compound & system & theory & remark & result \\
\hline
transition state of the gas-phase oxidative addition Ir(acac)(cod) + SiH2Cl2 → Ir(SiH2Cl)(acac)(cod)Cl & singlet path; acac: acetylacetonate, cod: 1,5-cyclooctadiene & ωB97X-D3(BJ) & - & magnitude of the imaginary wavenumber 73 cm^-1; Σq_Hirshfeld (atoms of reactant 1) 0.19 e \\
the transition state of the gas-phase ligand exchange WH2F4 + AlH3 → WH3F3 + AlH2F & singlet path & ωB97X-D3(BJ) & - & magnitude of the imaginary wavenumber 352 cm^-1; r(W–Al) for the extra bond linking the two reactants 2.76 angstrom; Mayer bond order for the additional inter-reactant W-Al bond 0.25; r(W–H) for the extra bond linking the two reactants 2.61 angstrom; Mayer bond order for the additional inter-reactant W-H bond 0.12; Σq_Hirshfeld (atoms of reactant 1) -0.10 e \\
transition state of the gas-phase protolysis Al(CH3CH(CH3)O)(CH3)2 + CH3OH → Al(CH3CH(CH3)O)(CH3O)(CH3) + CH4 & singlet path & ωB97X-D3(BJ) & - & magnitude of the imaginary wavenumber 1288 cm^-1; r(Al–H) for the extra bond linking the two reactants 1.80 angstrom; Mayer bond order for the additional inter-reactant Al-H bond 0.15; Σq_Hirshfeld (atoms of reactant 1) -0.02 e \\
transition state of the gas-phase reaction MoCp2 + C6H5OH → MoH(OC6H5)Cp2 & singlet path; second reactant: a molecular model of a phenolic hydroxyl; surface modeled: an oxidised carbon mask, or a resist & ωB97X-D3(BJ) & - & magnitude of the imaginary wavenumber 1343 cm^-1; Σq_Hirshfeld (atoms of reactant 1) 0.16 e \\
transition state of the gas-phase oxygen transfer Mo(CH2CHCHCH2)2 + N2O → MoO(CH2CHCHCH2)2 + N2 & triplet path & ωB97X-D3(BJ) & - & magnitude of the imaginary wavenumber 654 cm^-1; r(Mo–N) for the extra bond linking the two reactants 2.18 angstrom; Mayer bond order for the additional inter-reactant Mo-N bond 0.32; Σq_Hirshfeld (atoms of reactant 1) 0.28 e; integrated spin density on the atoms of reactant 1 1.02 \\
the transition state of the gas-phase protolysis WBr5 + H2O2 → W(OOH)Br4 + HBr & doublet path & ωB97X-D3(BJ) & - & magnitude of the imaginary wavenumber 746 cm^-1; Σq_Hirshfeld (atoms of reactant 1) 0.01 e; integrated spin density on the atoms of reactant 1 1.00 \\
transition state of the gas-phase silylation Rh(acac)(cod) + SiH2Cl2 → Rh(SiHCl2)(cod) + Hacac & singlet path, step 1 of 2; Hacac: acetylacetone (enol), acac: acetylacetonate, cod: 1,5-cyclooctadiene & ωB97X-D3(BJ) & - & magnitude of the imaginary wavenumber 64 cm^-1; r(Rh–H) for the extra bond linking the two reactants 1.91 angstrom; Mayer bond order for the additional inter-reactant Rh-H bond 0.22; Σq_Hirshfeld (atoms of reactant 1) 0.09 e \\
the transition state of the gas-phase protolysis RuCp2 + HBr → RuCpBr + CpH & singlet path & ωB97X-D3(BJ) & - & magnitude of the imaginary wavenumber 364 cm^-1; Σq_Hirshfeld (atoms of reactant 1) 0.55 e \\
TS for gas-phase activation of SiH4 by Mo(CH2CHCHCH2)2 via oxidative addition to form MoH(CH2CHCHCH2)2(SiH3) & triplet path & ωB97X-D3(BJ) & - & magnitude of the imaginary wavenumber 104 cm^-1; Σq_Hirshfeld (atoms of reactant 1) 0.04 e; integrated spin density on the atoms of reactant 1 1.83 \\
transition state of the gas-phase abstraction CuCl + GeH3 → Cu + GeH3Cl & doublet path & ωB97X-D3(BJ) & - & magnitude of the imaginary wavenumber 226 cm^-1; r(Cu–Ge) for the extra bond linking the two reactants 2.52 angstrom; Mayer bond order for the additional inter-reactant Cu-Ge bond 0.53; Σq_Hirshfeld (atoms of reactant 1) -0.06 e; integrated spin density on the atoms of reactant 1 0.76 \\
transition state for the gas-phase abstraction reaction Nb(CH3O)5 + O → Nb(CH3O)4(HCHO) + OH & triplet path & ωB97X-D3(BJ) & - & magnitude of the imaginary wavenumber 543 cm^-1; r(Nb–O) for the extra bond linking the two reactants 2.20 angstrom; Mayer bond order for the additional inter-reactant Nb-O bond 0.51; O-O bond length for the extra bond linking the two reactants 2.27 angstrom; O-O Mayer index, additional bond between the reaction partners 0.22; Σq_Hirshfeld (atoms of reactant 1) 0.18 e \\
transition state for the gas-phase ligand-exchange reaction RuOF4 + TiCl4 → RuOClF3 + TiCl3F & singlet path & ωB97X-D3(BJ) & - & magnitude of the imaginary wavenumber 269 cm^-1; Σq_Hirshfeld (atoms of reactant 1) 0.09 e \\
transition state for the gas-phase ligand-exchange reaction SnCl2 + SiH2Cl2 → SnHCl + SiHCl3 & singlet path & ωB97X-D3(BJ) & - & magnitude of the imaginary wavenumber 62 cm^-1; r(Sn–Si) for the extra bond linking the two reactants 3.17 angstrom; Mayer bond order for the additional inter-reactant Sn-Si bond 0.17; Σq_Hirshfeld (atoms of reactant 1) 0.13 e \\
transition state of the gas-phase protolysis NiCp(NO) + HCl → NiCl(NO) + CpH & singlet path & ωB97X-D3(BJ) & spin-contaminated & magnitude of the imaginary wavenumber 98 cm^-1; Σq_Hirshfeld (atoms of reactant 1) -0.06 e; magnitude of the net spin population on the first reactant's atoms 0.01 \\
activated complex of the gas-phase reaction in which SiHCl3 silylates SiF4 to yield SiCl3SiF3 and HF & singlet path & ωB97X-D3(BJ) & - & magnitude of the imaginary wavenumber 1112 cm^-1; r(Si–H) for the extra bond linking the two reactants 1.76 angstrom; Mayer bond order for the additional inter-reactant Si-H bond 0.21; Σq_Hirshfeld (atoms of reactant 1) -0.14 e \\
the transition state of the gas-phase protolysis WBr5 + HI → WBr4I + HBr & doublet path & ωB97X-D3(BJ) & - & magnitude of the imaginary wavenumber 564 cm^-1; Σq_Hirshfeld (atoms of reactant 1) -0.05 e; integrated spin density on the atoms of reactant 1 0.98 \\